Calculated properties

a parallel bilayer of MoSi2N4 sliding from AbBcBbA BcCaCcB to AbBcBbA CaAbAaC stacking, under a vertical pressure of 2 GPa, sites lettered from the bottom, anions in capitals / HSE06-D3(BJ) on r2SCAN+rVV10 geometries (remark: not checked against measurements) / shift in the vacuum electrostatic potential step, Δ(V_above − V_below): -366.4 mV / 2D switchable OOP polarization (half the absolute change in dipole moment per area): 1.622 pC/m